thermal ALD of TaN on N-terminated ε-TaN(10-11) from Ta(N(CH3)2)5, then (CH3)3CNH2, doses: 10 Pa for 2 s then 100 Pa for 10 s, with 5 s purges by a mean-field microkinetic model on optB88-vdW//rev-vdW-DF2 (worse than guessing on published processes) (remark: this model missed its lab check; the model lacks some of a nitride's states, so a lack of growth may be false; the model has no sink for the precursor's carbon, so any that stays limits growth; no growth of TaN, with solid C favoured; that may be false, as this functional puts deposition too far uphill) → net growth per cycle (GPC) of N at 100 °C 0.00 atoms/nm², net growth per cycle (GPC) of Ta at 100 °C 0.00 atoms/nm², net growth per cycle (GPC) of N at 200 °C 0.00 atoms/nm², net growth per cycle (GPC) of Ta at 200 °C 0.00 atoms/nm², net growth per cycle (GPC) of N at 300 °C 0.00 atoms/nm², net growth per cycle (GPC) of Ta at 300 °C 0.00 atoms/nm²